Q: What does TASK give for Ag3F7Ge (space group R3m) (+3% uniaxial deformation along [11-20]) (remark: doubtful)?
A: The hole mass (harmonic mean over directions) is 4.389 m_e.

Q: What does MACE-MPA-0 (machine-learned potential) give for TaCo4Al3 (space group P4/mmm)?
A: The volume is 12.3 Å³ per atom.